CHGNet 0.3.0 (machine-learned potential) gives Hf4Fe4Cu2Rh2AlIn3 [Fmm2] (+1% biaxial strain in the (001) plane) an E$_{strain}$ of 1.058 meV atom⁻¹ and a mean in-plane normal stress in the tension-positive convention of 1.063 GPa. EAM (force field) predicts that Ti$_{2}$Ag [I4/mmm] (under uniaxial strain of -1.5% in the [001] direction) has an E$_{strain}$ of 0.640 meV atom⁻¹ and a uniaxial stress (tension positive) of -0.686 GPa. SevenNet-0 (machine-learned potential) gives TaRhCoPt [Pmmm] (+0.5% uniaxial strain along [001]) an E$_{strain}$ of 0.227 meV atom⁻¹ and a uniaxial stress (tension positive) of 1.005 GPa. CHGNet 0.3.0 (machine-learned potential) gives GeSi$_{5}$ [P$\bar{3}$m1] (under uniaxial strain of -1% in the [0001] direction) an E$_{strain}$ of 0.542 meV atom⁻¹ and a uniaxial stress (tension positive) of -0.811 GPa. r²SCAN gives ferroelectric LiTaO3 [R3c] (+1% uniaxial strain along [1-100]) an E$_{strain}$ of 0.586 meV atom⁻¹ and a uniaxial stress (tension positive) of 2.090 GPa. PBEsol+D3(BJ) predicts that Sr$_{2}$CaBr$_{6}$ [C2/m] (under uniaxial strain of +1.5% in the [001] direction) has an E$_{strain}$ of 0.668 meV atom⁻¹ and a uniaxial stress (tension positive) of 0.493 GPa. r²SCAN predicts that In$_{4}$GaAsSb$_{4}$ [Imm2] (-1.6% isotropic strain within the (001) plane) (remark: doubtful) has an E$_{strain}$ of 3.812 meV atom⁻¹. PET-OMat-S (machine-learned potential) predicts that BiInSb$_{2}$Te$_{6}$ [Imm2] (+1.2% [001]/[010] shear strain) has an E$_{strain}$ of -0.078 meV atom⁻¹ and a shear stress of -0.032 GPa. PET-MAD-S 1.6 (machine-learned potential) gives Tl$_{2}$GeSe$_{3}$ [P$\bar{1}$] (+1.5% isotropic strain within the (001) plane) an E$_{strain}$ of 1.292 meV atom⁻¹ and a mean in-plane normal stress in the tension-positive convention of 0.423 GPa. r²SCAN predicts that Pt$_{3}$Ir$_{2}$Co$_{5}$ [P3m1] (+1.5% isotropic strain within the (0001) plane) (remark: doubtful) has an E$_{strain}$ of 7.971 meV atom⁻¹. PET-OMat-S+D3(BJ) (machine-learned potential) predicts that GaAlSe$_{3}$ [Cmc2$_{1}$] (+2.4% isotropic strain within the (010) plane) has an E$_{strain}$ of 11.04 meV atom⁻¹ and a mean in-plane normal stress in the tension-positive convention of 3.144 GPa. rVV10 gives C3H3BrN2O3 [P21/m] (+1% biaxial strain in the (100) plane) an E$_{strain}$ of 0.242 meV atom⁻¹ and a mean in-plane normal stress in the tension-positive convention of 0.324 GPa.